DFT results

formula & case & theory & remark & ΔEB(O 1s, initial state) with respect to the pristine-film O average [eV] & initial-state contribution to the O 1s binding energy shift, referenced to the same atom with no defect present [eV] \\
\hline
amorphous InGaZnO4 with a low mass density of 5.53 g cm⁻³ & O atom (bonded to 2 In, 1 Ga and 1 Zn; to 1 In, 1 Ga and 1 Zn without the defect; 2.64 Å from the defect) at an O vacancy holding one H (charge +1; as H on metal; the missing O was bonded to 2 In and 1 Ga; nearest metals Ga at 2.0 Å, In at 2.1 Å, In at 2.7 Å, Ga at 3.0 Å and Zn at 3.3 Å) & DFT-r2SCAN & not checked against measurements; a learned potential made the glass; without the cell's charged background, about 0.2 eV higher per unit of positive charge; with the core hole its sign may differ & -0.25 & 0.41 \\